Calculations on a pair made of a Ge atom occupying an Y lattice site and a H interstitial (Ge_Y–H_i) in bixbyite yttrium(III) oxide (charge -1, spin 1/2, on the Y site with 6 O at a mean 2.28 Å, about C1 symmetry, nucleus: Y with 6 O at 2.13 to 2.37 Å, 3.42 Å from the atom with the most spin) with PBEsol on HSE06 geometries (remark: this charge is never the stable one; the isotropic part lacks core polarization) yield an A_iso(⁸⁹Y) of -4.43 MHz and a ⁸⁹Y dipolar hyperfine coupling constant T (A∥ = A_iso + 2T) of -1.12 MHz.